Crystal	Symmetry	Case	observed	Method	Remark	Result
cobalt nickel silicide CoNiSi	F-43m, No. 216	-	-	DFT (PBEsol)	without LO-TO splitting	top zone-centre optical mode 335 1/cm
potassium bismuth titanium oxide KBiTi₂O₆	P4/mmm, No. 123	-	K0.5Bi0.5TiO3 (alloy, P4mm): optical gap = 3.01 eV (ceramic, direct-gap Tauc plot, UV-visible Tauc plot)	DFT (PBE)	-	theoretical E_gap 1.84 eV
IrRu2Co	P-6m2	-	-	DFT (LDA)	doubtful	magnetic moment per atom 0.25 Bohr magnetons per atom
Be-Mn-Co-Zn compound Be₃MnCoZn₃	P-4m2, No. 115	-	-	MACE-MPA-0 (machine-learned potential)	without LO-TO splitting	top zone-centre optical mode 417 1/cm
zinc aluminum vanadium oxide Zn₄AlVO₈	P2/m, No. 10	-	-	MACE-MPA-0 (machine-learned potential)	-	atomic volume 10.6 Å³/atom
ordered Cd₀.₈Hg₀.₂Te	Imm2, No. 44	-	-	MACE-MPA-0 (machine-learned potential)	-	formation energy -0.43 eV/atom
lutetium platinum nickel silicide LuPtNiSi₂	I4mm, No. 107	-	-	MACE-MPA-0 (machine-learned potential)	-	bulk modulus B0 149 GPa
W₃Ge₂Si₄	Cm, No. 8	at p = 2 GPa	-	DFT (PBE)	-	DOS within ~0.2 eV of EF 0.140 states/eV per atom
scandium yttrium gallium nitride Sc₂YGaN₄	Pmmm, No. 47	-	-	PBE0	-	theoretical E_gap 2.33 eV
Hg₃S₂Te	P3m1, No. 156	in the unit cell of Cd₃S₂Te	-	DFT (PBE)	-	theoretical E_gap 0.00 eV
magnesium copper zinc oxide Mg₂CuZnO₄	P4/mmm, No. 123	-	-	MACE-MPA-0 (machine-learned potential)	-	formation energy -1.93 eV/atom
tin sulfide SnS₂	Fd-3m, No. 227	-	-	PBE+D3(BJ)	-	harmonic mean of the directional hole effective masses 0.735 m0
H₂Mg₂SiO₅	Imm2, No. 44	biaxially strained by -1% in the (001) plane	-	DFT (r2SCAN)	-	theoretical lowest direct band-gap energy E_dir 5.354 eV
Zn2PBr	R3m	+2% biaxial strain in the (0001) plane	-	PBE+D3(BJ)	-	atomic volume 24.0 Å³/atom
ordered PdNiSi₀.₅Ge₁.₅	Pm, No. 6	biaxially strained by +3% in the (001) plane	-	PW91	-	theoretical E_gap 0.00 eV
1T-SnSSe	-	-	-	DFT (PBEsol)	-	theoretical lowest direct band-gap energy E_dir 1.126 eV
GeV3C3Sn	Pmm2	at 2 GPa	-	DFT (PBEsol)	-	distance from carbon to the furthest atom in its first coordination sphere 2.133 Å; relative volume change -1.392 %
zirconium vanadium nitride ZrVN₂	Pmmn, No. 59	-	-	DFT (PBE)	-	atomic volume 10.3 Å³/atom
ordered Hf₀.₂₅Zr₀.₇₅O₂	Pmmm, No. 47	-	-	PET-OMAD-S (machine-learned potential)	-	atomic volume 10.7 Å³/atom
GeSSe	P-3m1, No. 164	under biaxial strain of +1.5% in the (0001) plane, other dimensions fixed	-	PBE+D3(BJ)	-	theoretical E_gap 0.00 eV
Ga₄Al₃N₄As₃	Cm, No. 8	-	-	DFT (LDA)	-	DOS within ~0.4 eV of EF 0.069 states/eV per atom
indium aluminum sulfide InAlS₃	Cm, No. 8	uniaxially strained by -1% along [010]	-	GW (G0W0@PBE)	-	theoretical lowest direct band-gap energy E_dir 2.759 eV
tungsten carbide WC	P6₃mc, No. 186	-	-	PET-OMat-S (machine-learned potential)	-	lowest Γ-point phonon frequency excluding acoustic modes (imaginary reported as negative) 16.81 1/cm
Tl₃AsS₃	R3m, No. 160	biaxially strained by -1% in the (11-20) plane	-	HSE06@PBE	-	theoretical lowest direct band-gap energy E_dir 1.202 eV
ordered Hf₀.₅Zr₀.₅O₂	I4₁/a, No. 88	uniaxially strained by +0.5% along [001]	-	DFT (r2SCAN)	doubtful	harmonic mean of the directional hole effective masses 1.293 m0
Sb₂O₃	P-3m1, No. 164	-	Sb2O3 (orthorhombic, Pccn): optical gap = 3.3 eV	GW (G0W0@PBE)	-	theoretical lowest direct band-gap energy E_dir 0.998 eV
ordered Zn₀.₂₅Cd₀.₇₅S	Cm, No. 8	uniaxially strained by +3% along [001]	-	PBE+D3(BJ)	-	theoretical lowest direct band-gap energy E_dir 1.366 eV
Ti₂NBr	P-6m2, No. 187	under biaxial strain of +2% in the (0001) plane, other dimensions fixed	-	PET-OMat-S (machine-learned potential)	-	strain-induced change in total energy 11.07 meV atom⁻¹; avg. in-plane stress (+ = tension) 6.138 GPa
Co-Al compound Co₃Al₅	Pm, No. 6	-	-	DFT (PBEsol)	-	formation energy -0.32 eV/atom
ordered Sc₀.₅In₀.₅N	P4/mmm, No. 123	uniaxially strained by -3% along [110]	-	SevenNet-l3i5+D3(BJ) (machine-learned potential)	-	atomic volume 11.8 Å³/atom
HfVTi2O8	Pmm2	-	-	DFT (PBEsol)	-	magnetic moment per atom 0.08 Bohr magnetons per atom
Mg14SiBi	Amm2	+0.75% biaxial strain in the (001) plane	-	DFT (PBE)	-	atomic volume 22.9 Å³/atom